First-principles data

Within PBE, Cu1 Ir1 Pt1 (F4̄3m, No. 216) is found to have a theoretical band-gap energy of 0.00 eV.

Within PBE+D3(BJ), cinnabar-type CdTe (P3121) is found to have a theoretical band-gap energy of 0.50 eV. Experimentally, CdTe (sphalerite, F-43m) has a band gap of 1.5 eV (at Γ).

Al2PSb (P3m1) was studied in PBE, where its bulk elastic modulus equals 61 GPa.

In1 O2 Pb1 (P4/mmm, No. 123) was studied in MACE-MPA-0 (machine-learned potential) (remark: without LO-TO splitting), where its highest optical phonon frequency at Γ equals 111 cm^-1.